Al$_{2}$CuHf (space group P4/mmm, #123) / r2SCAN / magnetization M 0.00 μB per atom